Computed values

LaRuPdSi2 (space group I-4m2, No. 119), substitutional Y on the La site, 1 in 9
functional: r2SCAN+rVV10+SOC
remark: doubtful: it includes the strain energy of another functional's geometry
energy of substitution: -0.21 eV

AgSe2O5 (space group P-1, No. 2), substitutional Zn on the Ag site, 1 in 4
functional: rVV10
energy of substitution: -2.35 eV

Sc3In3AlN7 (space group R3m, No. 160), substitutional Y on the Sc site (site 1 of 3), 1 in 9
functional: PET-MAD-S 1.6 (machine-learned potential)
energy of substitution: 0.83 eV

HfGeS (space group P4/nmm), Al substituting for Ge, 1 in 8
functional: DFT-r2SCAN
energy of substitution: -0.13 eV

WAl12 (space group Im-3), Ir substituting for W, 1 in 4
functional: DFT-PBEsol
remark: doubtful
energy of substitution: -1.60 eV

Ca2Zn7In (space group C222), Cd substituting for Zn (site 3 of 5), 1 in 21
functional: DFT-r2SCAN
energy of substitution: -0.02 eV

KNbO3 (space group Amm2), Ta substituting for Nb, 1 in 8
functional: WC
remark: doubtful: it includes the strain energy of another functional's geometry
energy of substitution: -0.79 eV

brownmillerite dicalcium aluminate, substitutional S on the O site (site 3 of 3), 1 in 20
functional: DFT-HSE06
energy of substitution: 3.52 eV

In4Ga3Sb7 (space group I-4m2, No. 119), substitutional Al on the Ga site (site 2 of 2), 1 in 6
functional: vdW-DF2
remark: doubtful: it includes the strain energy of another functional's geometry
energy of substitution: -0.38 eV

Mg2ZrTiN4 (space group P2/m, No. 10), substitutional Nb on the Zr site, 1 in 4
functional: DFT-HSE06
remark: doubtful: it includes the strain energy of another functional's geometry
energy of substitution: 1.34 eV

WVS4 (space group P-3m1), Cr substituting for V, 1 in 6
functional: DFT (LDA)
remark: doubtful: it includes the strain energy of another functional's geometry
energy of substitution: 0.69 eV

Hf2Nb2WC5 (space group R3m, No. 160), substitutional Ge on the C site (next to 6 Hf), 1 in 20
functional: MACE-MPA-0 (machine-learned potential)
energy of substitution: 3.75 eV